DFT results

formula; symmetry; method; mean atomic volume [A^3/atom]
orthorhombic MoAl2; Cmcm; r²SCAN; 15.0
MnFeAu4Pd3; Cm; HSE; 16.2
Hf4MoIr3; Fmmm; GGA-PBEsol; 17.0
monoclinic Au5Zn2Ga2; C2/m; MACE-MPA-0 (machine-learned potential); 18.3
orthorhombic PbGe11O16; C222; GGA-PBEsol; 13.7
hexagonal aluminum diboride; P6/mmm; r²SCAN+D3(BJ)-ATM; 8.4
monoclinic PdAgS4; P2/c; r²SCAN; 20.0
monoclinic ZrSn2S2Se4; C2/m; SevenNet-l3i5+D3(BJ) (machine-learned potential); 24.3
cubic TiNi2Al; Fm-3m; r²SCAN+rVV10; 12.4
CsKSe; P4/nmm; r²SCAN; 40.1
Sc5Bi; Cmmm; r²SCAN; 24.2
ZnIn2GeN4; Fmm2; GGA-PBEsol; 13.3
NiGe2; Fm-3m; r²SCAN; 15.3
tetragonal TiTa5Pt2; P-4m2; EAM (force field); 18.0
InPd4Sb3; Imm2; r²SCAN+rVV10; 20.1
rhombohedral CdSn2As2; R-3m; PET-OMAD-S (machine-learned potential); 24.0
monoclinic ordered BaMg2Sb0.5As0.5Bi; Cm; GAM; 34.2
orthorhombic CoAg2Cu2; Fmmm; r²SCAN; 13.8
orthorhombic InGa2P2Sb; Imm2; r²SCAN; 24.7
orthorhombic BaHSeI; Cmc2_1; PET-OMat-S (machine-learned potential); 37.1
monoclinic TiTa3NbC4; Cm; GGA-PBEsol; 11.9
Pb4Sn2Te5Se; C2/m; r²SCAN; 33.1
tetragonal Fe13Co3; P4/mmm; HSE; 12.1
hexagonal V2RhC; P6_3/mmc; r²SCAN; 11.4